First-principles data

| formula | case | functional | closest phosphorus–sulfur distance, charge state 0 [Å] | closest phosphorus–sulfur distance, charge state -1 [Å] |
|---|---|---|---|---|
| rhombohedral molybdenum disulfide | interstitial P atom | DD-RSH-CAM | 1.91 | 1.88 |